* SiO2 in non-crystalline form, one Ne atom, at the bottleneck of one simulation cell, within a ring of 9 Si and 9 O, centered 2.62 Å from the nearest atom of the unperturbed glass, shortest contact Ne···O 2.69 Å: r²SCAN on r²SCAN+rVV10 geometries (remark: not checked against measurements; a learned potential made the glass) barrier to permeation (highest point of the easiest path through the glass, relative to the free gas) 0.03 eV, barrier to diffusion (highest point of the easiest path through the glass, relative to the lowest site) 0.08 eV